DFT results

Q: What does DFT (r2SCAN) give for Y4FeRuNi2 (I4/mmm)?
A: The min. optical phonon freq. at Γ (imag. as negative) is 87.27 cm^-1.

Q: What does DFT (LDA) give for Pb3SSe2 (C2/c) (remark: without LO-TO splitting)?
A: The ω_max(Γ) is 189 cm^-1.

Q: What does DFT (r2SCAN) give for YMoSn (P4/nmm)?
A: The formation energy is -0.29 eV per atom.

Task: estimate the DFT (PBEsol) result for Co2NiAl3 (P4/mmm) (in the Co2PtAl3 lattice) (remark: without LO-TO splitting).
Answer: ω_max(Γ) 334 cm^-1

Q: What does rVV10 give for InAlGa2TeSe3 (Cm)?
A: The G_Hill is 14.86 GPa, the E_VRH is 37.65 GPa, the highest Γ-point phonon frequency of the simulation cell is 350.9 cm^-1, the ΔE_mix vs. Cm InGa3TeSe3 and Cm InAl3TeSe3 is -4.049 meV atom⁻¹ and the νH is 0.266.

Q: What does DFT (LDA) give for Na3InCl6 (R-3) (remark: doubtful: it includes the strain energy of another functional's geometry)?
A: The formation energy is -1.69 eV per atom.

Q: What does DFT (PBEsol) give for Li2CaI4 (C2/m)?
A: The cell volume per atom is 35.2 A^3/atom.

Q: What does TM give for SrSnP (P4/nmm)?
A: The cell volume per atom is 27.9 A^3/atom.